compound & space group & system & method & remark & result \\
\hline
[Fe(C2H8N2)2(H2O)2]2+ cation in aqueous media & - & octahedral, quintet, ligand bound by 4 amine N; ligand, in any protonation state: ethylenediamine & ωB97M-V/SMD//B3LYP-D4 with no outer waters & - & net atomic charge of iron from intrinsic atomic orbitals 1.37 e; mean intrinsic atomic orbital charge per ethylenediamine ligand 0.24 e; IAO charge per coordinated H2O (avg.) 0.08 e; partial charge on the most positive H atom from intrinsic atomic orbital analysis 0.431 e; spin population at the Fe center 3.77 \\
wurtzite AlN with Mg on 37.5% of the cation sites and Mo on 12.5% of the cation sites & - & stress-free, one quasi-random Al24Mg18Mo6N48 cell, lowest unconstrained path found for polarization reversal in 48 formula units & r2SCAN+rVV10 & an electronic state is unsure; a structure has almost no gap, so the k-mesh may be too coarse; the saddle is unconfirmed; a structure wasn't relaxed in its final electronic state & calculated bandgap (at the transition state) 0.1 eV \\
a-InGaZnO (In:Ga:Zn = 1:1:2) & - & O atom (bonded to 2 Ga and 1 Zn at 1.82 to 1.98 Å), defect-free quenched configuration #8 & DFT-r2SCAN & such values missed their lab check; a learned potential made the glass & nuclear quadrupole coupling constant C_Q of ¹⁷O 5.84 MHz; asymmetry parameter η of the electric field gradient tensor 0.06 \\
formation of [Hf(C2O4)3(H2O)2]²⁻ from [Hf(C2O4)2(OH)2(H2O)]²⁻ and C2H2O4 in aqueous solution with release of H2O & - & ligand, in any protonation state: oxalate & LC-ωPBE-D3(BJ)/SMD//B3LYP-D4 with no outer waters & not checked against measurements, and ωB97M-V/SMD's mean absolute error on binding constants is 9.3 log units & log10(Keq) at T = 25 °C 14.3 \\
Sb on Si's site near the interface of SiO2 on Si0.75Ge0.25(001) strained to Si & - & layer: amorphous SiO2, distance from interface 1: 1.7 Å, bonded atoms: 4 O & DFT-HSE06 & one site in one model; this method missed its lab check & isotropic Si-29 hyperfine coupling constant of the atom with the largest spin density, charge state 0 -636.8 MHz \\
second transition state in the aqueous cleavage of the Ge-Ge bond of GeH2(GeH3)-GeH3 (a cluster model of germanium) by water & - & 4 further explicit waters, in pure water, direct path with no adduct; at this point: H transfer & B3LYP-D4/C-PCM & - & d(Ge–Ge) for the bond to the leaving group 6.184 Å; absolute value of the imaginary frequency 729 cm⁻¹ \\
oxygen at an interstitial site near the junction of orthorhombic-phase Hf0.5Zr0.5O2(100) and amorphous SiO2 & - & 1.6 Å into the orthorhombic Hf0.5Zr0.5O2 from interface 2, bonded to 2 Hf + 1 O + 1 Zr at charge +2, bonded to 1 Hf + 2 Zr at charge -2, Fermi level at the VBM of orthorhombic Hf0.5Zr0.5O2, against O2 molecules & DFT-HSE06 & one site in one model; its depth differs with its charge; not checked against measurements & defect formation energy in charge state +2 -0.76 eV \\
trigonal Te & P3121, no. 152 & nickel interstitial (Ni_i), each chemical potential set to the energy per atom of the pure element & DFT-HSE06 & an unsure finite-size correction; a lower state may be missing; a hybrid suits this metal reservoir poorly; not checked against measurements & formation energy for EF in the middle of the band gap 0.29 eV \\
zincblende InP & - & copper interstitial (Cu_i), net charge +1 e & DFT-HSE06 & rough, as it relaxed to another structure than r2SCAN's; that move may be an artifact of one k-point & on-site spring constant k_min of copper in the most compliant direction 1.1 eV/Å²; intermediate principal value of the onsite force-constant tensor Φii of the copper atom 1.1 eV/Å²; Cu self-force constant along the stiffest principal axis 1.2 eV/Å² \\
wurtzite ZnO & - & nitrogen interstitial (N_i), charge 0, spin 1/2, about Cs symmetry, nucleus: O with 1 N at 1.36 Å and 2 Zn at 1.97 Å, 1.36 Å from the atom with the most spin & r2SCAN on HSE06 geometries & - & ¹⁷O quadrupole coupling constant 11.7 MHz; Voronoi atomic spin population ρ 0.174 electrons \\
bixbyite In2O3 & - & manganese dopant on an indium site (Mn_In), 6-fold O-coordinated In site, mean distance 2.18 Å, total magnetic moment 3 μB for q = +1 and 4 μB for q = 0, metastable configuration for q = 0 & HSE06 + one-dimensional multiphonon theory & the host also self-traps holes; such values missed their lab check badly, and real capture can be far faster & σp (direct multiphonon, 300 K, q = 0) 4e-17 cm²; σp (direct multiphonon, 150 K, q = 0) 2.2e-17 cm²; σp (direct multiphonon, 450 K, q = 0) 6.7e-17 cm²; direct multiphonon hole capture coefficient at 300 K for the defect in charge state 0 2.1e-10 cm³/s; Ea(σp) near 300 K, q = 0 before capture 0.03 eV \\
transition state for gas-phase oxidative addition of CH4 to Mo(C6H6)(CO)2 to give MoH(C6H6)(CH3)(CO)2 & - & singlet reaction channel & ωB97X-D3(BJ) & - & bond-breaking C···H distance 1.65 Å; MBO(C–H) for the breaking bond 0.27; interatomic distance R(Mo-C) of the incipient bond 2.29 Å; Mayer bond order between the bond-forming Mo and C atoms 0.76; interatomic distance R(Mo-H) of the incipient bond 1.69 Å; Mayer bond order between the bond-forming Mo and H atoms 0.56 \\
gas-phase ligand-exchange reaction Si(CH2CH3)(CH3)3 + Zn(C2H5)2 → Si(CH2CH3)2(CH3)2 + Zn(C2H5)(CH3) & - & - & transition-state theory with Eckart tunneling on ωB97M-V//ωB97X-D3(BJ) & not checked against measurements & log10 of the bimolecular rate constant in cm³/(molecule·s) at 100 °C (high-pressure limit) -45.8; log10 of the bimolecular rate constant in cm³/(molecule·s) at 200 °C (high-pressure limit) -39.7; log10 of the bimolecular rate constant in cm³/(molecule·s) at 300 °C (high-pressure limit) -35.7; log10 of the bimolecular rate constant in cm³/(molecule·s) at 400 °C (high-pressure limit) -32.8 \\
Ti(CH3)2Cp2 adsorbed on Si-terminated C54-TiSi2(111) precovered with 8.8 Cl per nm² & - & in-plane cell area 1.82 nm² & r2SCAN+rVV10//rev-vdW-DF2 & the same calculation in rev-vdW-DF2 missed its lab check on clean surfaces; the surface itself rearranges; the layer rearranges into a lower form than its reference; may include a further rebuilding of the surface & adsorption energy ΔE_ads (exothermic negative) -0.86 eV \\
α-cristobalite SiO2(101) with 4.9 single silanols per nm² & - & band of the O-H stretch of hydrogen-bonded OH bonded to Si (the higher in wavenumber of 2 such; one mode per cell) at the reacting site before the step Ge-O-H* + HfCl4 → Ge-O-HfCl3* + HCl (earlier: GeCl4 binds at O-H and loses Cl as HCl, then H2O replaces the grafted group's Cl with OH, releasing HCl (three times)), 1.6 nm² cell & rev-vdW-DF2 & - & average bond length for the stretching mode 0.984 Å \\
one B atom on free-standing monolayer h-BN with a 21.8° tilt boundary of pentagons and heptagons, with B-B bonds & - & deposited from above, landing site, relaxed defect's faces inequivalent (one called upper) & rev-vdW-DF2 on r2SCAN+rVV10 geometries & bonds of the sheet break open & total magnetic moment 1 μB \\